Crystal	Symmetry	Case	Method	Computed band gap [eV]	observed
β-tridymite SiO2	-	-	GW (G₀W₀@PBE)	8.50	SiO2 (phase not stated): band gap = 9.0 eV (300 K)
orthorhombic palladium nickel boride Pd2NiB3	Cmcm	uniaxial strain ∥ [010]: +1%	PBEsol	0.00	-
Mn3BN3	P4/mmm	on the lattice of Zn3BN3	PBEsol	0.00	-
rhombohedral cesium lanthanum chloride CsLaCl4	R-3m	under 3 GPa pressure	HSE06	6.03	-
cubic Al4AsP3	P-43m	-	PBE0@PBE	2.61	-
Hf2Zr2Se3S5	-	atomically thin sheet	HSE06	1.53	-
In4TeSe2S	P3m1	-	PBE+D3	0.15	-
Ba2Hf2Se3Te3	P-6m2	at 4 GPa	PBE	0.00	-